First-principles data

BaTc2O8 (space group C2/m) / r²SCAN / avg. Bader vol. (Ba) 24.4 Å³ / avg. Bader vol. (Tc) 10.9 Å³ / avg. Bader vol. (O) 16.7 Å³
Mg2Ag5Ga4 (space group Immm) / r²SCAN / avg. Bader vol. (Mg) 8.0 Å³ / avg. Bader vol. (Ag) 21.9 Å³ / avg. Bader vol. (Ga) 20.0 Å³
Na6MnBr6Cl2 (space group Fm-3m) / r²SCAN+U+rVV10 / avg. Bader vol. (Na) 9.3 Å³ / avg. Bader vol. (Mn) 12.4 Å³ / avg. Bader vol. (Br) 39.8 Å³ / avg. Bader vol. (Cl) 36.4 Å³
LiInBr4 (space group P-42c) / r²SCAN+rVV10 / avg. Bader vol. (Li) 3.8 Å³ / avg. Bader vol. (In) 19.2 Å³ / avg. Bader vol. (Br) 41.0 Å³
Y4NiAl3 (space group P4/mmm) / r²SCAN / avg. Bader vol. (Y) 17.1 Å³ / avg. Bader vol. (Ni) 24.4 Å³ / avg. Bader vol. (Al) 28.6 Å³
K3CeAc2O6 (space group C2/m) / r²SCAN+U / avg. Bader vol. (K) 20.4 Å³ / avg. Bader vol. (Ce) 18.8 Å³ / avg. Bader vol. (Ac) 22.8 Å³ / avg. Bader vol. (O) 17.9 Å³
LiZnPO4 (space group Pna21) / r²SCAN / avg. Bader vol. (Li) 3.1 Å³ / avg. Bader vol. (Zn) 10.7 Å³ / avg. Bader vol. (P) 2.8 Å³ / avg. Bader vol. (O) 16.4 Å³
Sc7In3 (space group Immm) / r²SCAN / avg. Bader vol. (Sc) 15.8 Å³ / avg. Bader vol. (In) 39.7 Å³